## N_O in a-InGaZnO₄ (cooling rate 270 K/ps), on O site, pre-defect bond distances to Ga/In/In = 1.82/2.13/2.18 Å
HSE06 (relaxed in HSE06) results
remark: a learned potential made the glass; not checked against measurements, and a related check on crystals missed; one site in one model
effective correlation energy U: 0.53 eV

## V_O near the a-Al₂O₃/a-In₃GaZn₂O₈ interface, at a depth of 0.4 Å in amorphous Al₂O₃ from interface 2, with 2 Al and 2 Zn nearest neighbors
HISS results
remark: one site in one model; a lower structure may be missing; the same calculation in HSE06 missed its lab check
effective correlation energy U (charge +1): -2.40 eV

## interstitial C near the interface of SiO2 on 4H-SiC(1-100), 1.1 Å into the amorphous SiO2 from interface 1, bonded to 1 C + 1 O at charge +2, bonded to 1 O + 2 Si at charge -2
TASK results
remark: one site in one model; includes a wider rearrangement of the stack; the defect moves or rebonds away from this site; the same calculation in HSE06 missed its lab check
effective correlation energy U (charge +1): 0.27 eV
effective correlation energy U (charge -1): 0.79 eV

## O_i defect in amorphous In-Zn oxide, cation ratio In:Zn = 1:2, at a site where it rests at charge 0 as a peroxide ion, with O bonded to Zn at 2.00 Å, Zn at 2.07 Å, In at 2.24 Å, and O bonded to In at 2.19 Å, In at 2.51 Å
DFT (r2SCAN) results
remark: a learned potential made the glass; not checked against measurements, and a related check on crystals missed; a single hole may be bound too weakly; one site in one model; a lower form of another sort isn't counted; the holes would rather be in the valence band
effective correlation energy U: -1.08 eV

## Si dangling bond with two Si and one O back bonds near the interface of Si(001) with a HfO₂/SiO₂ stack, interface 4 (lower Si(001) face in contact with SiO₂), 0.5 Å into the Si
TASK results
remark: one site in one model; the same calculation in HSE06 failed its lab check
effective correlation energy U (charge 0): 1.00 eV

## N on O's site in amorphous In-Ga-Zn oxide (In:Ga:Zn = 5:1:3), at an O site originally bonded to Ga at 1.85 Å, Zn at 1.94 Å, Zn at 1.95 Å
DFT (r2SCAN) results
remark: a learned potential made the glass; not checked against measurements, and a related check on crystals missed; a single hole may be bound too weakly; one site in one model
effective correlation energy U: 0.26 eV

## N vacancy close to the Si₃N₄/GaN interface for the two polar orientations of GaN, GaN (0001̄) N-face against Si₃N₄, interface 2, 3.3 Å into GaN, site bonded to 4 Ga
TASK results
remark: one site in one model; the same calculation in HSE06 missed its lab check
effective correlation energy U (charge +2): -0.11 eV
effective correlation energy U (charge +1): 2.39 eV
effective correlation energy U (charge 0): 0.06 eV

## H_i in the interfacial region of SiO₂ on Si(110), 7.7 Å into Si, measured from interface 1, 2 Si bonds (q = +1), 1 Si bonds (q = -1)
hybrid DFT (HSE06) results
remark: one site in one model; this method missed its lab check
effective correlation energy U (charge 0): -0.35 eV